Computed values

Calculations on Nb2ZnC (P63/mmc, #194) (biaxial ε∥ = +1%, (10-10) plane) with HSE06 yield a lowest zone-centre optic mode frequency (negative when imaginary) of 67.23 cm⁻¹.